Calculations on InGa4N5 in I-4m2, No. 119 with r2SCAN (remark: without LO-TO splitting) yield a highest zone-center phonon of 696 cm-1.
With r2SCAN, we obtain for ScAgSe2 in P3m1, No. 156 an electron effective mass of 0.89 m_e.
Calculations on ScBN2 in P2/m, No. 10 with r2SCAN yield a density of 3.397 g/cm³, a mean distance to the nearest neighbour of 1.770 Å, a lattice constant a of 6.837 Å, a lattice constant b of 2.699 Å, a lattice constant c of 7.052 Å and a β of the conventional cell of 109.2 °.
Calculations on InGaAs2 in Cm, No. 8 with r2SCAN yield a lattice constant a of 15.42 Å, a lattice constant b of 4.147 Å, a lattice constant c of 7.207 Å, a density of 5.435 g/cm³, a mean distance to the nearest neighbour of 2.506 Å and a β of the conventional cell of 117.5 °.
With r2SCAN, we obtain for LaScSe2 in R-3m (on the lattice of YScSe2) a resistivity at 300 K of 21.7 μΩ cm.
With r²SCAN+D3(BJ)-ATM, we obtain for K3Ta2BiO9 in P-3m1, No. 164 a formation energy of -2.40 eV/atom.
With optB88-vdW, we obtain for Ru2Ir2Co in Immm, No. 71 a density of states within about 0.2 eV of the Fermi level of 1.094 states/eV per atom, a spin polarisation near the Fermi level of 1.42 % and a largest spin moment on one atom of 0.656 μB.
With PBEsol, we obtain for LiF (lithium fluoride) in P63/mmc, No. 194 a lattice constant a of 3.297 Å, a lattice constant c of 4.006 Å, a density of 2.284 g/cm³ and a mean distance to the nearest neighbour of 1.904 Å. When LiF (NaCl type, Fm-3m) is measured, the density is 2.601 g/cm³.
Calculations on Rh2O3(II)-type indium sesquioxide ((010)-plane biaxial strain: -3%) with HSE06 yield a lowest optical phonon at the zone centre (negative if imaginary) of 101.5 cm⁻¹.
Calculations on ZrNi6Al in P4/mmm, No. 123 (under 16 GPa pressure) with r2SCAN yield a density of states within about 0.2 eV of the Fermi level of 0.645 states/eV per atom.
With r²SCAN+D3(BJ)-ATM+SOC, we obtain for TiNb2Sn in P42/mmc, No. 131 a density of states within about 0.2 eV of the Fermi level of 1.488 states/eV per atom.
Calculations on Ge3S2Se3Te in P3m1, No. 156 with HSE06 (remark: doubtful: it includes the strain energy of another functional's geometry) yield a formation energy of -0.04 eV/atom.